Computed values

* gas-phase reaction AlMe2Cl + NH3 → AlMeCl(NH2) + CH4: PBE0-D3(BJ) imaginary frequency of the transition state (absolute value) 1428 cm⁻¹, r‡(N···H), breaking 1.351 Å, r‡(Al···C), breaking 2.153 Å, internuclear distance of the partially formed C-H bond in the activated complex 1.417 Å, internuclear distance of the partially formed Al-N bond in the activated complex 1.895 Å
* rutile GeO$_{2}$, substitutional N on the O site, charge +2, spin 1/2, about C1 symmetry, nucleus: Ge with 6 O at 1.81 to 1.98 Å, 2.72 Å from the atom with the most spin: HSE (remark: this charge is never the stable one; the isotropic part lacks core polarization) smallest-magnitude principal value of the ⁷³Ge hyperfine tensor -10.7 MHz, ⁷³Ge principal hyperfine coupling constant of intermediate magnitude -10.8 MHz, principal component of A(⁷³Ge) with the largest absolute value -13.8 MHz
* Mo (Im-3m, No. 229), vacancy-mediated migration of Cu, Mo-site substitutional–vacancy pair, vacancy also on the Mo site: PBEsol on r2SCAN geometries (remark: the same calculation in r2SCAN missed its lab check on differences between solutes) diffusion activation energy at the equilibrium vacancy concentration 4.00 eV, Q at fixed vacancy concentration 1.02 eV
* sapphire (Al$_{2}$O$_{3}$), F interstitial defect: r2SCAN with HSE06 band edges (remark: a lower state may be missing; such peaks were too low in GaN) peak photon energy emitted if electron capture by the 0 charge state is radiative 3.14 eV
* single Pt atom on freestanding pristine monolayer 1T-PtS$_{2}$, transition state for permeation through the layer: r2SCAN+rVV10 absolute out-of-plane displacement from the sheet mid-plane 0.24 Å, Bader charge of Pt 0.19 e, m$_{Hirshfeld}$(Pt) 0.00 Bohr magnetons, total magnetization 0 Bohr magnetons, d$_{min}$(Pt–S) 2.27 Å, nearest-neighbor Pt-Pt distance 2.42 Å
* gaseous Mo(C5H4tBu)2(S2), from the crystal with space group P21/c, 4 formula units per primitive cell: rev-vdW-DF2 net dipole moment 5.01 D, Mo-S bond length (avg.) 2.450 Å, Mo-C bond length (avg.) 2.330 Å
* gaseous Zn2(C10H24N3O)2(Me)2 in the saturated vapor over solid Zn2(C10H24N3O)2(Me)2 (C10H24N3O has SMILES CN(C)CC([O-])(CN(C)C)CN(C)C), molecular crystal, space group P21/c, 2 formula units per primitive cell: rev-vdW-DF2 (remark: this method missed its lab check on differences between like compounds; melting and decomposition are ignored; this method overstates metal-organics' vapor pressures, on average over tenfold; this functional's sublimation energies depend on the pseudopotentials) mole fraction at T(P$_{vap}$ = 1 Torr) 0.11
* amorphous 1:1:2 indium-gallium-zinc oxide, O atom (neighbours Ga at 1.91 Å (which has 4 O), Zn at 1.98 Å (4 O), Zn at 2.11 Å (4 O), In at 2.45 Å (6 O), Zn at 2.45 Å (4 O)), lower-energy rearrangement of defect-free quenched sample 3, with a broadening of 1 eV, photon energies calibrated to the peak measured for ZnO: r2SCAN with a full core hole (remark: such values missed their lab check; a learned potential made the glass) X-ray absorption onset E$_{onset}$ at the O K edge (0.25 Mb criterion) 532.29 eV, O K-edge XAS centroid (528–548 eV) 538.18 eV, oxygen K-edge absorption peak energy (1st of 2 peaks) 533.5 eV, absorption peak position E$_{peak}$ at the O K edge (peak 2 of 2) 536.0 eV
* Ni2Si (Pnma), O trapped at a vacancy of Ni, the lowest of the inequivalent Ni sites, O next to 2 Si and 2 Ni, including the vacancy's formation, O taken from H2O with release of H2, removed Ni referred to the pure element: r2SCAN+rVV10 on rescaled r2SCAN geometries (remark: not checked against measurements) solution energy E$_{sol}$ excluding zero-point energy 2.60 eV, solution energy including r2SCAN zero-point energy 2.37 eV
* the aqueous cleavage of the Ge-O bond of GeF3-OSiH3 (a cluster model of SiGe's oxide) by HF2⁻, 3 further explicit waters, etchant at 1 mol/L, associative path: PBE0-D3(BJ)/SMD//B3LYP-D4 (remark: this method missed its lab check; no saddle was found, so a constrained structure stands in for it; in ωB97M-V/SMD it lies below a neighboring minimum, so is no barrier from that side) ΔG‡(TS1) vs. separated reactants (Ge–F formation, 25 °C) 31.4 kJ mol⁻¹
* P42/nmc-phase Hf$_{0.5}$Zr$_{0.5}$O$_{2}$ whose cation sites are 6.25% La and whose O sites are 1.56% vacant, the vacancies compensating the dopant, in-plane lattice fixed to the polar phase's (111) plane at +3% biaxial strain, most stable orientation of this phase, one Hf$_{15}$Zr$_{15}$La$_{2}$O$_{63}$ special quasirandom structure: GGA-PBEsol (remark: not checked against measurements; the tetragonal cell is distorted, and is tetragonal only on average) mean optical dielectric constant 5.27
* otherwise hydrogen-terminated Si(001) 2x1 surface, reaction SiH2Cl2(g) → SiHCl2* + H* (dissociative adsorption) at the two atoms of one dimer (bare Si and bare Si), 2.36 nm² supercell: HSE06-D3(BJ)//r2SCAN+rVV10 with a CCSD(T) cluster correction (remark: not checked against measurements) adsorption energy before reaction, E(adsorbed) − E(separated) -0.30 eV, energy of the product relative to the separated reactants -2.48 eV
* NH$_{3}$-assisted hydrolysis of the Si–Si bond in the silicon cluster model Si(SiH$_{3}$)(OH)$_{2}$-SiH$_{3}$ in aqueous solution, 1 M etchant, 3 more waters treated explicitly, associative channel: PBE0-D3(BJ)/SMD//B3LYP-D4 (remark: this method missed its lab check; the change with temperature is unreliable) base-10 logarithm of the per-bond Eyring rate in s⁻¹ at 80 °C and an etchant concentration of 1 mol L⁻¹ 4.0
* layer-ordered wurtzite GaN with Sc on 33.3% of cation sites, filling one basal plane after the next adjacent one, fully relaxed Ga$_{32}$Sc$_{16}$N$_{48}$ supercell: r2SCAN+rVV10 (remark: not checked against measurements) basal-plane static dielectric constant at fixed strain 10.92, ε$_{33}$^S (static) 11.81
* dissociative (e,2e) reaction of gas-phase SiH$_{3}$(NH$_{2}$) leading to neutral SiH$_{2}$(NH$_{2}$) and the H⁺ ion: CCSD(T)//ωB97X-D3(BJ) (remark: not checked against measurements) thermodynamic threshold (T = 0 K) 17.46 eV
* CH$_{2}$C(N)CH$_{2}$O* → CH$_{2}$C(CH$_{2}$)N* + O* on Cu(111): rev-vdW-DF2 d(C–O) at the transition state for the bond being cleaved 2.22 Å, modulus of the imaginary harmonic frequency of the transition structure on a rigid slab 264 cm⁻¹, net adsorbate charge at the transition state from Bader analysis -1.64 e, ΔE$_{ZPE}$‡ for the forward reaction -0.09 eV
* reaction Ni(CH2CHCH2)(Cp)* → Ni(Cp)* + CH2CHCH2* on Ni(111): harmonic transition-state theory on r2SCAN+rVV10//rev-vdW-DF2 (remark: the same calculation in rev-vdW-DF2 missed its lab check on barriers; the path may rise further; only an estimate, as no saddle converged) log10 of the forward rate constant in s⁻¹ at 200 °C 6.1, log10 of the forward rate constant in s⁻¹ at 300 °C 7.1, log10 of the forward rate constant in s⁻¹ at 400 °C 7.8, log10(k$_{rev}$/s⁻¹) at 300 °C, per site at unit coverages -7.7, log10 of the reactive sticking probability at 300 °C -0.1
* aqueous cleavage of the Si-O bond of Si(OPO(OH)2)(OSiH3)2-OSiH3 (a cluster model of SiO2) by H3PO4, 3 additional explicit waters, etchant concentration 1 mol/L, associative mechanism, alternative to the lowest-energy path located: r2SCAN-D4/SMD//B3LYP-D4 (remark: this method missed its lab check) maximum Gibbs energy rise from the reactants or any minimum to a later transition state at 25 °C 49.8 kJ mol⁻¹
* amorphous In-Ga-Zn oxide (In:Ga:Zn = 10:1:1), O atom (of a hydroxyl; neighbours In at 2.12 Å (which has 6 O), In at 2.12 Å (5 O); H at 0.992 Å; 0.99 Å from the defect) at interstitial H (charge -1; as a hydroxyl; nearest metals In at 2.6 Å, In at 2.6 Å, In at 2.6 Å, In at 2.7 Å and In at 3.4 Å): LAK on r2SCAN geometries (remark: such values missed their lab check; a learned potential made the glass; it may ionize in a larger cell; metals trap two of the electrons, and in HSE06 such forms are almost never as stable as charge +1) NQCC C_Q for ¹⁷O 6.60 MHz, electric-field-gradient (EFG) asymmetry η 0.60
* Rh (Fm-3m, No. 225), isolated [100] nanowire with a diameter of 1.21 nm, made, 32-atom repeat unit: r²SCAN (remark: magnetic here, unlike the bulk, perhaps spuriously) average relaxation-induced bond strain with respect to the ideal as-cut geometry -1.4 %, maximum transverse internuclear separation d$_{max}$ in the wire 10.8 Å
* the reaction (Cp)* + O* → cyclo[CCHCHCHCH]* + OH* on Ir(211): r2SCAN+rVV10//rev-vdW-DF2 (remark: not checked against measurements) reaction energy with each species adsorbed separately 0.22 eV
* amorphous 1:4:1 indium-gallium-zinc oxide, O atom (neighbours Ga at 1.81 Å (which has 4 O), Ga at 1.84 Å (4 O), Ga at 2.01 Å (5 O); 2.26 Å from the defect) at an O vacancy holding one H (charge +1; as H on metal; the missing O was bonded to 3 Ga; nearest metals Ga at 1.8 Å, Ga at 2.0 Å, Ga at 2.1 Å, Ga at 2.8 Å and Ga at 3.4 Å): HSE06 on r2SCAN geometries (remark: such values missed their lab check; a learned potential made the glass) NQCC C_Q for ¹⁷O 6.32 MHz, electric-field-gradient (EFG) asymmetry η 0.50
* the gas-phase reaction CH2CCCCH2 → CH2CCCCH + H: ωB97M-V//PBE0-D3(BJ) in PySCF ΔH$_{r}$(T = 298 K) 339.0 kJ mol⁻¹
* gaseous Nb(OEt)2, name: diethoxoniobium: B2GP-PLYP-D3(BJ)//ωB97X-D3(BJ) (remark: not checked against measurements; spin-contaminated) EA_vert 0.35 eV, adiabatic EA 0.40 eV, anion vertical detachment energy 0.42 eV
* gaseous Hf(CH3)I3: ωB97X-D3(BJ) permanent electric dipole moment (μ) 1.00 D
* Cl adatom layer on RhAl(110) terminated by both Al and Rh atoms, supercell area of 1.01 nm²: rev-vdW-DF2 (remark: not checked against measurements) average formation energy per adsorbate with respect to Cl$_{2}$ gas, 1.0 adsorbates/nm² -2.13 eV, average formation energy per adsorbate with respect to Cl$_{2}$ gas, 3.0 adsorbates/nm² -2.15 eV, average formation energy per adsorbate with respect to Cl$_{2}$ gas, 4.0 adsorbates/nm² -2.18 eV, average formation energy per adsorbate with respect to Cl$_{2}$ gas, 5.9 adsorbates/nm² -2.07 eV, average formation energy per adsorbate with respect to Cl$_{2}$ gas, 6.9 adsorbates/nm² -1.99 eV, average formation energy per adsorbate with respect to Cl$_{2}$ gas, 7.9 adsorbates/nm² -1.96 eV
* SiO2 on Si(001) under 1.5% biaxial tension, interstitial H (charge -1; 5.3 Å into the amorphous SiO2 from the interface; nearest its centre are H at 0.0 Å, Si at 1.5 Å and O at 2.2 Å) in a stack: PBEsol on HSE06 geometries (remark: atoms' shifts narrowly missed their lab check; one small model of the interface) defect-induced initial-state ΔE$_{B}$(Si 2p) for one atom at a distance of 3.5 Å from the defect center -1.51 eV, defect-induced initial-state ΔE$_{B}$(O 1s) for one atom at a distance of 3.7 Å from the defect center -0.54 eV, defect-induced initial-state ΔE$_{B}$(O 1s) for one atom at a distance of 3.8 Å from the defect center -0.89 eV, defect-induced initial-state ΔE$_{B}$(O 1s) for one atom at a distance of 3.9 Å from the defect center -0.52 eV, defect-induced Si 2p XPS binding energy shift in the initial-state approximation for the one atom of the lower-valued of 2 types located 3.9 Å from the center of the defect -1.00 eV, defect-induced initial-state Si 2p binding-energy shift for one atom 3.9 Å from the defect center (higher-valued of 2 site types at that distance) -0.46 eV
* amorphous Sc2O3, reaction Sc-O + H2O → Sc-OH + H-O of one molecule with one Sc-O bond, at one 2.11 Å bond picked for a low transition state and for a low product, with the attacked Sc bonded to 6 O, and the leaving O to 4 Sc at angles of 101°, 104° and 113° to the bond: transition-state theory on r2SCAN+rVV10 (remark: not checked against measurements; a learned potential made the glass; may be several orders of magnitude too high; the search is unsure in glasses with a metal; the attacked bond doesn't fully break; no tunnelling or back reaction) log10 of the rate constant in s⁻¹ from the pre-reaction complex at 25 °C 3.9, base-10 logarithm of the per-bond reaction rate in s⁻¹ under equilibrium with the gas phase (p = 1 bar, T = 25 °C) 3.9
* bare TiN(100), reaction butanal → C4H7O* + H* (by C-H scission, with the H going to the surface's N), 1.16 nm² cell: r2SCAN+rVV10 (remark: this method missed its lab check on barriers; the path was followed in a higher electronic state) activation barrier relative to the adsorbed state 1.29 eV, E$_{TS}$ − E(separated reactants) -0.30 eV
* one Al atom on free-standing monolayer 1T-SnS2 with one S vacancy in the upper face, where it lands from below: r2SCAN+rVV10 Bader charge of Al 2.35 e, d$_{min}$(Al–S) 2.25 Å
* polar orthorhombic (Pca21) Hf0.5Zr0.5O2 with Al on 6.25% of the cation sites and compensating vacancies on 1.56% of the O sites, clamped to the polar phase's (001) plane at -2% biaxial strain, in its own lowest orientation, one quasi-random Hf15Zr15Al2O63 cell: LDA (remark: not checked against measurements) min(a$_{pc}$, b$_{pc}$, c$_{pc}$) 4.878 Å, middle pseudocubic lattice parameter 5.075 Å, max(a$_{pc}$, b$_{pc}$, c$_{pc}$) 5.197 Å
* O vacancy near the interface of HfO$_{2}$ on SiO$_{2}$ on Si(110), 0.6 Å into the amorphous SiO2 from interface 2, the first interface of SiO2 with HfO2, at a site bonded to 2 Hf + 1 Si: HSE (remark: one site in one model; a metastable level; not converged with the cell's size; this method missed its lab check) E(+1/0) − E$_{V}$, with E$_{V}$ of Si 0.55 eV, thermodynamic transition level (+1/0), energy below the conduction band minimum of Si 0.57 eV, defect level (+1/0) above E$_{V}$ of a-SiO$_{2}$ 4.25 eV, trap depth below the conduction band of amorphous SiO$_{2}$, +1/0 transition 3.22 eV, defect level (+1/0) above E$_{V}$ of a-HfO$_{2}$ 3.41 eV, trap depth below the conduction band of amorphous HfO$_{2}$, +1/0 transition 2.15 eV